{"formula": "BaF2(111) slab", "case": "reaction Ba* + 2 F* + 2 HNMe2(g) → Ba vacancy + Ba(NMe2)2(g) + 2 HF(g) at a top Ba atom (originally bonded to 7 F), simulation cell with a 1.48 nm² cross-section parallel to the surface", "xc": "ωB97M-V//r2SCAN+rVV10", "remark": "r2SCAN+rVV10 missed its lab check on which materials etch", "overall reaction energy per removed atom [eV]": 9.66}
{"formula": "amorphous ZrF4", "case": "reaction Zr* + 4 F* + SiH4(g) → Zr vacancy + ZrHF3(g) + SiH3F(g) at a top Zr atom (originally bonded to 6 F), 1.39 nm² cell", "xc": "RPBE//r2SCAN+rVV10", "remark": "r2SCAN+rVV10 missed its lab check on which materials etch; one site of one small amorphous model", "overall reaction energy per removed atom [eV]": 2.47}
{"formula": "six-coordinate site of α-AlF3(01-12)", "case": "reaction Al* + 3 F* + 3 CH4(g) → Al vacancy + Al(CH3)3(g) + 3 HF(g) at a top Al atom (originally bonded to 6 F), simulation cell with a 1.92 nm² cross-section parallel to the surface", "xc": "r2SCAN+rVV10", "remark": "this method missed its lab check on which materials etch", "overall reaction energy per removed atom [eV]": 11.73}
{"formula": "six-coordinated surface site of GaF3(01-12)", "case": "reaction Ga* + 3 F* + 3 HCOOH(g) → Ga vacancy + Ga(HCOO)3(g) + 3 HF(g) at a top Ga atom (originally bonded to 6 F), simulation cell with a 2.01 nm² cross-section parallel to the surface", "xc": "HSE06-D3(BJ)//r2SCAN+rVV10", "remark": "r2SCAN+rVV10 missed its lab check on which materials etch", "overall reaction energy per removed atom [eV]": 3.52}
{"formula": "β-ZrF4(100) with one added ZrF4 unit", "case": "reaction Zr* + 4 F* + 3 HNMe2(g) → ZrF(NMe2)3(g) + 3 HF(g) at the added Zr atom (originally bonded to 6 F), simulation cell with a 1.54 nm² cross-section parallel to the surface", "xc": "RPBE//r2SCAN+rVV10", "remark": "r2SCAN+rVV10 missed its lab check on which materials etch", "overall reaction energy per removed atom [eV]": 3.64}
{"formula": "fluorinated β-phase Ga2O3(010) with 11.6 F per square nanometre", "case": "reaction Ga* + 3 F* + 2 NH3(g) → Ga vacancy + GaF(NH2)2(g) + 2 HF(g) at a top Ga atom (originally bonded to 3 F and 2 O), simulation cell with a 1.37 nm² cross-section parallel to the surface", "xc": "HSE06-D3(BJ)//r2SCAN+rVV10", "remark": "r2SCAN+rVV10 missed its lab check on which materials etch; the surface is metastable, as it has a lower form", "overall reaction energy per removed atom [eV]": 4.98}
{"formula": "ZnF2(110) slab", "case": "reaction Zn* + 2 F* + en(g) → Zn vacancy + ZnF2(en)(g) (en = ethylenediamine) at a top Zn atom (originally bonded to 5 F), simulation cell with a 1.65 nm² cross-section parallel to the surface", "xc": "HSE06-D3(BJ)//r2SCAN+rVV10", "remark": "not checked against measurements", "overall reaction energy per removed atom [eV]": 1.99}
{"formula": "bulk MgF2", "sg": "P42/mnm", "case": "etch reaction MgF2(s) + 2 THF(g) → MgF2(THF)2(g)", "xc": "HSE06-D3(BJ)//r2SCAN+rVV10", "remark": "only r2SCAN+rVV10 has a lab check's verdict", "overall reaction energy per removed atom [eV]": 1.90}